Crystal & Space group & Case & Method & Remark & Result \\
\hline
t-phase Hf$_{0.5}$Zr$_{0.5}$O$_{2}$ (space group P42/nmc) with 6.25 cation% Si & - & Hf$_{15}$Zr$_{15}$Si$_{2}$O$_{64}$ SQS supercell, one configuration, matched to the polar phase's (111) plane at +1% biaxial strain, own lowest-energy orientation & r2SCAN+rVV10 & the tetragonal cell is distorted, and is tetragonal only on average & cell volume divided by the number of cation sites 33.43 Å^3; mean of the two in-plane normal stresses (positive in tension) 0.0 GPa \\
free-standing (001) slab of tetragonal (P42/nmc) ZrO$_{2}$ with 8 cation layers & - & hkl in the 3.6 × 3.6 × 5.2 Å cell setting, 2 H$_{2}$O/26 Å² adsorbed on each face & one-shot HSE06 on r2SCAN+rVV10 orbitals and geometries & not checked against measurements; it may have no barrier to the lower form; sensitive to the arrangement of H; only metastable; the k-mesh can miss a band edge & VBM depth below the mean vacuum level of the two faces 7.35 eV; E$_{vac}$ − E$_{CBM}$ averaged over both faces 1.69 eV; calculated bandgap (counting any surface states) 5.66 eV \\
gaseous Rh(SiH3)(CO) & - & name: carbonyl(silyl)rhodium & ωB97M-V//ωB97X-D3(BJ) & - & Rh 4d contribution to the orbital occupied by the extra electron at the optimized anion geometry 46 %; Rh 5s contribution to the orbital occupied by the extra electron at the optimized anion geometry 38 %; Si 3p contribution to the orbital occupied by the extra electron at the optimized anion geometry 11 %; rms radius of the added electron's orbital at the anion equilibrium geometry 1.7 Å \\
O guest atom in an interstitial hole of the asymmetric 64° (8 -9 1 12)/(3 2 -5 -18) grain boundary of A3 (hcp) Ru & - & number 82 of 159 candidate sites, most stable first, ranked by a machine-learned force field, solute areal density 0.8 nm⁻² & RPBE & not checked against measurements & E$_{seg}$ relative to the most stable site in bulk Ru (negative if bound) -1.00 eV \\
beta-Ga2O3 & C2/m & Cr on Ga's site, octahedral Ga site, neutral, 3 unpaired electrons, 1e20 defects/cm³ & HSE06 (partly with r2SCAN force constants) + T-matrix and Boltzmann transport & the same calculation in r2SCAN missed its lab check; leaves out scattering by the defect's spin or reorientation; the longest shear waves are probably too slow & average phonon-defect scattering rate at 1 THz due to the mass difference only 0.0050 ns⁻¹ \\
amorphous mixed oxide of indium, gallium and zinc in the atomic proportions 3:1:1 & - & O atom (bonded to 2 In, 1 Ga and 1 Zn at 1.84 to 2.32 Å), pristine, quenched model 3 & r2SCAN with semicore states & such values missed their lab check; a learned potential made the glass & NQCC C_Q for ¹⁷O -2.76 MHz \\
the reaction CH3CHCH2N(CH3)CH3* → CH3CCH2N(CH3)CH3* + H* on Ni/Si-terminated NiSi(111) & - & - & rev-vdW-DF2 & this method missed its lab check & activation energy from the adsorbed reactant 1.22 eV \\
Sr single atom on pristine 1H-phase MoSe$_{2}$ monolayer, free-standing & - & at the relaxed adatom position & r2SCAN+rVV10 & this method missed its lab check & atom–sheet distance, measured from the sheet's mid-plane 3.94 Å \\
CHCHCC adsorbed on Al/Ir-terminated IrAl(110) & - & - & r2SCAN+rVV10//rev-vdW-DF2 & the same calculation in rev-vdW-DF2 missed its lab check & energy of formation from CH$_{4}$(g) and H$_{2}$(g) 5.89 eV \\
gaseous EtCp & - & name: ethylcyclopentadienyl radical & binary-encounter-Bethe (BEB) theory on Hartree-Fock orbitals with an ωB97M-V threshold & not checked against measurements; its ionization threshold is unsure & 8 eV total electron ionisation (EI) cross-section 0.0137 Å²; 10 eV total electron ionisation (EI) cross-section 0.498 Å²; 12 eV total electron ionisation (EI) cross-section 1.10 Å²; 15 eV total electron ionisation (EI) cross-section 2.40 Å²; 20 eV total electron ionisation (EI) cross-section 5.66 Å²; 30 eV total electron ionisation (EI) cross-section 10.7 Å² \\
Y,Ga-codoped polar orthorhombic (Pca2_1) Hf$_{0.5}$Zr$_{0.5}$O$_{2}$ with Y on 6.25% and Ga on 6.25% of the cation sites and compensating vacancies on 3.12% of the O sites & - & σ = 0, one Hf$_{14}$Zr$_{14}$Y$_{2}$Ga$_{2}$O$_{62}$ SQS supercell, coherent polarization reversal with polar/spacer layer exchange & HSE06 on r2SCAN+rVV10 geometries & not checked against measurements & polarization switching barrier 43.9 meV per formula unit \\
clean Si(111)-2×2 with adatoms & - & band of the umbrella of CH3 bonded to Si (one mode per cell) at the reacting site after the step SiH3CH3(g) → SiH2CH3* + H* (at an adatom and the nearest rest atom (bare Si and bare Si)), 1.5 nm² surface cell & r2SCAN+rVV10 & not checked against measurements; this method's intensities are noisy on Si and Ge, and weak ones by twofold or more; the product may have lower forms & out-of-plane IR intensity per cell 1.0 km/mol \\
Ir(111) surface with a 1/4 ML (2×2) oxygen overlayer in fcc hollow sites & - & Cl atom (bonded to W; Cl-W 2.31 Å) of intact adsorbed WCl5, coverage 0.98 × 10¹⁴ cm⁻² & RPBE ΔSCF on r2SCAN+rVV10 geometries & its lab check passed, but had no case like this; a bond of the surface opens & chlorine 2p3/2 electron binding energy below the Fermi level after calibration against a single experimental peak 197.88 eV \\
a Si dangling bond (backed by three O) near the interface of nitrided SiO2 on Si(110) & - & 6.1 Å into the amorphous SiO2 from interface 1 & HSE06 hybrid DFT & one site in one model; this method missed its lab check & Fermi energy relative to the Si VBM at which charge states +1 and 0 are equally stable 0.36 eV; depth of the (+1/0) transition level below the Si conduction band edge 0.76 eV; +1/0 trap level above the valence band edge of amorphous SiO$_{2}$ 3.93 eV; (+1/0) charge transition level below the CBM of amorphous SiO$_{2}$ 3.54 eV \\
gallium nitride & P6$_{3}$mc & ordered alloy with Sc on 1 of 2 Ga sites, hexagonal wurtzite, P3m1-symmetric GaScN$_{2}$ cell with no net charge, containing pure Sc (0001) atomic layers, stretched along [0001], free of lateral and shear stress & DFT (PBEsol) & - & true stress σ at a tensile strain of 15% 24.4 GPa; true stress σ at a tensile strain of 17.5% 26.5 GPa; true stress σ at a tensile strain of 20% 27.0 GPa; true stress σ at a tensile strain of 21.2% 26.6 GPa; true stress σ at a tensile strain of 22.5% 25.9 GPa \\
NH$_{2}$/NH-terminated β-Si$_{3}$N$_{4}$(0001) (6.0 NH$_{2}$ nm⁻², 6.0 NH nm⁻²) & - & band of the twist of NH2 bonded to Mo and Si (mixed with the wag of NH2 bonded to Mo and Si; one mode per cell) at the reacting site after the step Mo(CO)6 → Mo(CO)5* + CO, 1.5 nm² surface cell & r2SCAN+rVV10 & the product may have lower forms & contribution of the assigned motion to the band 46 % \\
SiH$_{3}$N(CH$_{3}$)$_{2}$/W(110) adsorption system & - & - & RPBE//rev-vdW-DF2 & the same calculation in rev-vdW-DF2 missed its lab check & adsorbate binding energy (negative = attractive) -2.05 eV; E$_{form}$ using CH$_{4}$, NH$_{3}$, SiH$_{4}$ and H$_{2}$ gases as references 0.08 eV \\
anatase-phase TiO$_{2}$ in which 1 Y and 1 Ta replace Ti atoms in a cell of 8 formula units & - & relaxed to zero stress, lowest-energy configuration sampled, SG P1, axes as in ideal anatase, a ≤ b & DFT (PBEsol) & the same calculation in PBEsol on the r2SCAN+rVV10 structure missed its lab check & aa component of the electronic dielectric tensor 6.12; ε^∞_bb 5.93; electronic (ion-clamped) permittivity along c 5.45 \\
Si atom adsorbed on Si-terminated C54-TiSi$_{2}$(111) & - & top atoms shifted to the lowest form found in the cut's own cell, with a the shortest axis and c the longest & PBEsol + transition-state theory with r2SCAN vibrations & the same calculation in r2SCAN missed its lab check on pure metals' adatoms; a lower path may exist; the path runs obliquely to this direction & log10 of the defect diffusivity along [-110] in cm²/s at 300 °C -8.5; log10 [δ_sD_s (cm³/s)] along [-110], 100 °C, stoichiometric compound -27.3; log10 [δ_sD_s (cm³/s)] along [-110], 300 °C, stoichiometric compound -21.2; log10 [δ_sD_s (cm³/s)] along [-110], 400 °C, stoichiometric compound -19.5 \\
adsorbate-free Mo(110) & - & reaction OMe* + H* → MeOH (ligand's removal by adsorbed hydrogen; following MeOH → OMe* + H*), 1.12 nm² supercell & rev-vdW-DF2//r2SCAN+rVV10 & not checked against measurements & reaction energy including product desorption 2.42 eV; reaction energy to the adsorbed products, before desorption 1.60 eV; desorption energy of the volatile product 0.82 eV \\
disilicon dinitride oxide & Cmc2$_{1}$ & C$_\text{N}$-C$_\text{N}$ pair, charge +1, spin 1/2, about C1 symmetry, nucleus: O with 2 Si at 1.59 to 1.63 Å, 2.77 Å from the atom with the most spin & PBEsol on HSE06 geometries & this charge is never the stable one & ¹⁷O hyperfine coupling (A$_{xx}$ + A$_{yy}$ + A$_{zz}$)/3 -20.6 MHz; axial component of the ¹⁷O hyperfine tensor, (A∥ − A$_{iso}$)/2 -4.54 MHz; oxygen-17 quadrupole coupling constant (QCC) -4.47 MHz; atomic spin population (Voronoi partitioning) 0.026 electrons \\
gaseous PdO & - & name: palladium monoxide & binary-encounter-Bethe (BEB) theory on Hartree-Fock orbitals with an ωB97M-V threshold & not checked against measurements; Hartree-Fock's electronic state may differ from DFT's & 70 eV total electron ionisation (EI) cross-section 6.88 Å²; 100 eV total electron ionisation (EI) cross-section 6.98 Å²; 200 eV total electron ionisation (EI) cross-section 6.01 Å²; 500 eV total electron ionisation (EI) cross-section 3.80 Å²; 1000 eV total electron ionisation (EI) cross-section 2.38 Å² \\
a-InGaZnO$_{4}$ (cooling rate 270 K/ps) & - & In atom (with a share of the trapped electrons; neighbours O at 1.99, 2.20 and 2.21 Å; nearest metal Zn at 2.53 Å; 4.02 Å from the defect) at interstitial H (charge -1; as a hydroxyl; nearest metals Zn at 2.1 Å, Ga at 2.3 Å, Ga at 2.5 Å, In at 2.9 Å and In at 3.2 Å) & LAK on r2SCAN geometries & such values missed their lab check, which had only other elements; a learned potential made the glass; metals trap two of the electrons, and in HSE06 such forms are almost never as stable as charge +1; includes a lasting rearrangement of the glass; the sign means little, as η is near 1 & ¹¹⁵In quadrupolar coupling constant C_Q -370 MHz; asymmetry parameter η of the electric field gradient tensor 0.99 \\
a-Al$_{2}$O$_{3}$ with OH coverage of 7.2 nm⁻² & - & surface O atom (bonded to 2 H and Al; 0.1 Å below the adsorbate-free surface's top heavy atom) beside intact adsorbed MoF6, coverage 0.90 × 10¹⁴ cm⁻² & PBEsol ΔSCF on r2SCAN+rVV10 geometries & its lab check passed, but had no case like this; one small patch, and a learned potential made the glass; the surface is metastable, as it has a lower form; includes a rearrangement of the slab; at best metastable, as a reacted form is lower; a bond of the surface opens & O 1s XPS binding energy referred to the vacuum level of the surface before adsorption and calibrated to a single measured peak 540.46 eV; O 1s CLS relative to the substrate component 4.42 eV \\
single gas-phase pair of neutral Be and Na atoms & - & in the lowest electronic state located & scalar-relativistic r2SCAN & - & energy of the second-lowest electron configuration found relative to the lowest at r = 1.2 Å 0.69 eV; energy of the second-lowest electron configuration found relative to the lowest at r = 1.3 Å 0.71 eV; energy of the second-lowest electron configuration found relative to the lowest at r = 1.4 Å 0.79 eV; energy of the second-lowest electron configuration found relative to the lowest at r = 1.5 Å 0.72 eV; energy of the second-lowest electron configuration found relative to the lowest at r = 1.6 Å 0.54 eV; energy of the second-lowest electron configuration found relative to the lowest at r = 1.8 Å 0.16 eV \\
Ta single atom on pristine 1H-phase MoSe$_{2}$ monolayer, free-standing & - & - & HSE06+rVV10 on r2SCAN+rVV10 geometries & not checked against measurements; the top is a crossing of two electronic states; a trap on the path costs more to leave; the highest hop lies on one face, not in the crossing & trans-sheet penetration energy barrier measured from the as-landed position 0.33 eV \\
bare AlN(10-10) & - & etch step F2(g) → F (on 1 Al) + F (on 1 N) (F2 breaking its F-F bond), 0.93 nm² cell & r2SCAN+rVV10 & - & calculated electronic band gap of the thin slab prior to the step, with surface states included 3.12 eV; calculated thin-slab band gap including surface states with the products adsorbed 3.02 eV \\
amorphous Ta$_{2}$O$_{5}$ with 4.7×10¹⁴ OH/cm² & - & MoOCl4 adsorbed, surface cell area 1.27 nm² & optB88-vdW//r2SCAN+rVV10 & not checked against measurements; includes a surface proton's move; one patch of a glass that a learned potential made; the slab has a lower form & molecular ΔE$_{ads}$ (negative for binding) -1.65 eV \\
H-passivated Si(001)-2×1, except at the reaction site, with a single Sb atom in the closest non-bonded top-layer site of the same type & - & reaction SiH2Cl2(g) → SiH2Cl* + Cl* (dissociative adsorption) at the two atoms of one dimer (bare Si and bare Si), Sb left uncapped by H, simulation cell 2.36 nm² in area & RPBE//r2SCAN+rVV10 & not checked against measurements & E$_{ads}$ before reaction (negative = bound) 0.10 eV; reaction energy relative to the separated reactants -1.68 eV \\
α-cristobalite SiO2(101) with 4.9 single silanols per nm² & - & C atom (in C7H19HfN2O; bonded to 3 H and C; one of 2 alike) of the adsorbed product of the step O-Hf(NEtMe)3* + MeOH → O-Hf(NEtMe)2(OMe)* + HNEtMe (earlier: Hf(NEtMe)4 binds at O-H and loses NEtMe as HNEtMe), coverage 0.61 per nm² & HSE06 ΔSCF on r2SCAN+rVV10 geometries & its lab check passed, but had no case like this; the product may have lower forms & C 1s XPS binding energy referred to the vacuum level of the surface before adsorption and calibrated to a single measured peak 289.66 eV \\
LuNiP & P6$_{3}$/mmc & after r2SCAN structural relaxation & DFT (PBEsol) & - & resistivity–mean free path product for transport along a, constant-λ approximation 16.4 ×10⁻¹⁶ Ω m²; ρ₀λ product along c (constant mean free path approximation) 15.8 ×10⁻¹⁶ Ω m²; constant-mean-free-path ρλ (harmonic mean over the three principal axes) 16.2 ×10⁻¹⁶ Ω m² \\
CO adsorbed on Rh(111) precovered with 9.9 CO per nm² & - & 1.01 nm² cell & rev-vdW-DF2 & this method missed its lab check on clean surfaces & adsorbate binding energy (negative = attractive) -1.53 eV; weakening of adsorption relative to the clean surface (positive if weaker) 0.57 eV \\